{"compound": "InAl3Ag4Mg2Sr2", "space_group": "Cm, monoclinic", "method": "r2SCAN+D4", "density of states N(E) averaged over approximately E_F ± 0.4 eV [states/eV per atom]": 0.372, "enthalpy of mixing ΔH_mix from the P-3m1 end members SrMgAg2In2 and SrMgAg2Al2 [meV per atom]": 2.939}
{"compound": "Pt2Nb3Ta5", "space_group": "Amm2, orthorhombic", "method": "DFT-LDA", "density of states N(E) averaged over approximately E_F ± 0.4 eV [states/eV per atom]": 1.035}
{"compound": "Au3Ag", "space_group": "Fmmm", "method": "DFT (PBEsol)", "remark": "doubtful: it relaxed to a cell whose proportions differ from the given one's by over 8%", "density of states N(E) averaged over approximately E_F ± 0.4 eV [states/eV per atom]": 0.283}
{"compound": "SnMnBaSb", "space_group": "Cmcm, orthorhombic", "method": "vdW-DF-cx", "density of states N(E) averaged over approximately E_F ± 0.4 eV [states/eV per atom]": 0.654, "degree of spin polarisation around E_F [%]": -28.67, "highest spin moment of any atom [μB]": 3.763}
{"compound": "GaAlNb8Ge2", "space_group": "P422, tetragonal", "method": "AM05", "density of states N(E) averaged over approximately E_F ± 0.4 eV [states/eV per atom]": 0.720}
{"compound": "CuCdZnO3", "space_group": "P-3m1", "method": "vdW-DF2", "density of states N(E) averaged over approximately E_F ± 0.4 eV [states/eV per atom]": 0.441, "degree of spin polarisation around E_F [%]": -66.45, "highest spin moment of any atom [μB]": 0.545}
{"compound": "Ag2CoPd3", "space_group": "P4/mmm, tetragonal", "method": "rVV10", "density of states N(E) averaged over approximately E_F ± 0.4 eV [states/eV per atom]": 0.817, "degree of spin polarisation around E_F [%]": -52.34, "highest spin moment of any atom [μB]": 2.003}
{"compound": "AlB2-type scandium diboride", "method": "mBEEF", "density of states N(E) averaged over approximately E_F ± 0.4 eV [states/eV per atom]": 0.275}